Calculated properties

compound	symmetry	system	observed	method	PBE0 bandgap (50% HF exchange) [eV]
Sr3CaB8O16	P1	share: 50	-	PBE0 with 50% exact exchange	11.52
LiF	Fm-3m	share: 50	band gap = 13.7 eV (single crystal, optical absorption)	PBE0 with 50% exact exchange	15.58